First-principles data

gold dioxide (AuO2) [R-3m] / MACE-MPA-0 (machine-learned potential) (remark: doubtful: it includes the strain energy of another functional's geometry) / ΔE vs. Fmmm (form 1) -137.8 meV per atom